amorphous SiO<sub>2</sub> slab bearing 4.1 OH per square nanometer of surface, band of the O-H stretch of hydrogen-bonded OH bonded to Si (the lower in wavenumber of 2 such; one mode per cell) at the reacting site before the step (O)2Hf(NEtMe)2* + H2O → (O)2Hf(NEtMe)(OH)* + HNEtMe (earlier: Hf(NEtMe)4 binds at O-H and loses NEtMe as HNEtMe, then the grafted group loses NEtMe as HNEtMe to another O-H), 1.5 nm² cell / GGA-PBEsol (remark: one small patch, and a learned potential made the glass) / d<sub>avg</sub> of the bonds involved in the stretching mode 0.997 Å